formula & space group & method & result \\
\hline
FeNi6Pd & P-6m2 & r2SCAN & ε$_{2}$^inter(0.5 eV) 64; ε$_{2}$^inter(0.75 eV) 38; ε$_{2}$^inter(1 eV) 36; ε$_{2}$^inter(1.25 eV) 34; ε$_{2}$^inter(1.5 eV) 33; ε$_{2}$^inter(2 eV) 27 \\
Ti$_{5}$Sb$_{3}$P & No. 193 & r2SCAN & ε$_{2}$^inter(3 eV) 13; ε$_{2}$^inter(5 eV) 11 \\
IrRhSr$_{2}$Ge$_{2}$ & No. 72 & r2SCAN+rVV10 & ε$_{2}$^inter(0.5 eV) 14; ε$_{2}$^inter(0.75 eV) 19; ε$_{2}$^inter(1 eV) 21; ε$_{2}$^inter(1.25 eV) 13; ε$_{2}$^inter(1.5 eV) 12; ε$_{2}$^inter(2 eV) 15 \\
Pd$_{2}$ThGe$_{2}$ & No. 139 & r2SCAN & ε$_{2}$^inter(0.5 eV) 22; ε$_{2}$^inter(0.75 eV) 25; ε$_{2}$^inter(1 eV) 22; ε$_{2}$^inter(1.25 eV) 15; ε$_{2}$^inter(1.5 eV) 15; ε$_{2}$^inter(2 eV) 16 \\